{"compound": "lattice diffusion of Ru in Rh", "method": "DFT-r2SCAN", "remark": "this method missed its lab check; not relaxed in its magnetic state", "sum of migration energy and any defect formation energy [eV]": 3.91}
{"compound": "Mg diffusion along the Σ5 (210)[001] symmetric tilt grain boundary in fcc Ir", "method": "RPBE", "remark": "the same calculation in r2SCAN missed its lab check", "sum of migration energy along [001] and any defect formation energy [eV]": 2.81, "sum of migration energy along [1-20] and any defect formation energy [eV]": 3.07, "activation energy difference relative to bulk diffusion, along the easiest direction [eV]": -1.16, "activation enthalpy of s·δ·D_gb relative to volume diffusion, lowest-energy direction [eV]": -1.75}
{"compound": "B diffusion along the Σ5 (001) twist grain boundary in bcc W", "method": "DFT-PBEsol", "remark": "the same calculation in r2SCAN missed its lab check", "sum of migration energy along [310] and any defect formation energy [eV]": 2.11, "sum of migration energy along [-130] and any defect formation energy [eV]": 2.10, "activation energy difference relative to bulk diffusion, along the easiest direction [eV]": 0.50, "activation enthalpy of s·δ·D_gb relative to volume diffusion, lowest-energy direction [eV]": -3.82}
{"compound": "Pd diffusion along the coincidence interface of Cu(111) with β-Si3N4(0001)", "system": "matched at 9:1 surface cells, rotated by 0°, Si3N4 strained by -0.3% and -0.3%", "method": "DFT-PBEsol", "remark": "the same calculation in r2SCAN missed its lab check; an idealized interface", "sum of migration energy along [-101] and any defect formation energy [eV]": 1.97, "sum of migration energy along [1-21] and any defect formation energy [eV]": 1.97}